First-principles data

When P4Se4 (I-42m) is calculated with rev-vdW-DF2, the net magnetic moment is 0.00 μB per atom.